Simulation summary

monoclinic Sn3GeO5 [P2_1]
functional: r²SCAN with spin–orbit coupling
undoped Seebeck coefficient (900 K): -59 μV/K

maricite-type AgMgVO4, conduction electrons
functional: HSE06 with spin–orbit coupling
Seebeck coefficient at 300 K (doping 1e+18 per cm³): -512 μV/K
Seebeck coefficient at 300 K (doping 1e+19 per cm³): -317 μV/K
Seebeck coefficient at 300 K (doping 1e+20 per cm³): -147 μV/K
Seebeck coefficient at 300 K (doping 1e+21 per cm³): -82 μV/K

monoclinic KOH·H2O [P2_1/c]
functional: HSE06
electronic permittivity: 2.21
refractive index: 1.49
birefringence: 0.041
reflectance below the gap: 0.038
electronic polarisability: 4.21 Å³ per formula unit

InSiTe3 [C2/m], at 600 K
functional: r²SCAN+rVV10
frequency below which heat is carried in 100 nm grains (50%): 31 cm-1
frequency below which heat is carried in 100 nm grains (90%): 63 cm-1

orthorhombic intermetallic YbZn2 [Imma]
functional: r2SCAN
states at Fermi level with spin-orbit coupling: 1.41 per eV per atom

trigonal gallium vanadium oxide (Ga4V2O9) [P-3c1]
functional: r²SCAN+U
compliances at 0 K (S11 + S12): 2.25 1/TPa
compliances at 0 K (S13): -0.93 1/TPa
compliances at 0 K (S33): 3.66 1/TPa

tetragonal calcium lanthanum tantalum nitride (CaLa2Ta2N6) [I4/mmm], conduction electrons
functional: HSE06 with spin–orbit coupling
Seebeck coefficient at 300 K (doping 1e+18 per cm³): -407 μV/K
Seebeck coefficient at 300 K (doping 1e+19 per cm³): -215 μV/K
Seebeck coefficient at 300 K (doping 1e+20 per cm³): -80 μV/K
Seebeck coefficient at 300 K (doping 1e+21 per cm³): -29 μV/K

La3CrWO6S3 [P63/m]
functional: r²SCAN and HSE06
highest polar longitudinal frequency: 642 cm-1

rhombohedral indium iridium selenide (InIrSe3) [R-3]
functional: r²SCAN with spin–orbit coupling
remark: The undoped crystal's own electrons and holes change the coefficient by 10 μV/K or more up to 10¹⁸ per cm³ at 300 K, up to 10²⁰ at 600 K and up to 10²⁰ at 900 K, and the second set's often at heavier doping and lower temperature too. Those values, of which some even have their sign reversed, hang on the gap, and on giving electrons and holes the same relaxation time. r2SCAN usually makes a gap too narrow. HSE06 gives these bands a gap of 0.73 eV
undoped Seebeck coefficient with scattering by density of states (300 K): -420 μV/K
undoped Seebeck coefficient with scattering by density of states (600 K): -177 μV/K
undoped Seebeck coefficient with scattering by density of states (900 K): -110 μV/K

monoclinic barium phosphide (Ba3P14) [P2_1/c]
functional: r2SCAN
strongest infrared line: 96 cm-1
strongest infrared line's intensity: 221 km/mol
total infrared intensity: 1633 km/mol
highest polar longitudinal frequency: 465 cm-1

tetragonal magnesium molybdenum oxide (Mg2MoO4) [P4_122]
functional: r²SCAN+U and HSE06
static dielectric constant: 10.1

orthorhombic dicalcium silicide
functional: r²SCAN with spin–orbit coupling
remark: The undoped crystal's own electrons and holes change the coefficient by 10 μV/K or more up to 10¹⁸ per cm³ at 600 K and up to 10¹⁹ at 900 K, and the second set's often at heavier doping and lower temperature too. Those values, of which some even have their sign reversed, hang on the gap, and on giving electrons and holes the same relaxation time. r2SCAN usually makes a gap too narrow. HSE06 gives these bands a gap of 0.71 eV
undoped Seebeck coefficient with scattering by density of states (300 K): -703 μV/K
undoped Seebeck coefficient with scattering by density of states (600 K): -382 μV/K
undoped Seebeck coefficient with scattering by density of states (900 K): -258 μV/K

monoclinic calcium aluminum nitride (Ca3Al2N4) [C2/c], at T = 600 K
functional: r2SCAN
median free path (heat carriers): 12 nm
median speed (heat carriers): 4.4 km/s
median lifetime (heat carriers): 2.4 ps

monoclinic niobium vanadium carbide (Nb2V2C3) [C2/m]
functional: r2SCAN
nearest neighbours (V–C): 2.02 Å
nearest neighbours (Nb–C): 2.15 Å

orthorhombic Ag2MgGeS4 [Pmn2_1]
functional: r2SCAN
percent change of axes for 1 percent of volume (a): 0.44
percent change of axes for 1 percent of volume (b): 0.29
percent change of axes for 1 percent of volume (c): 0.26

NdOsSi3 [I4mm]
functional: r2SCAN
remark: without LO-TO splitting
highest zone-center phonon frequency: 409 cm⁻¹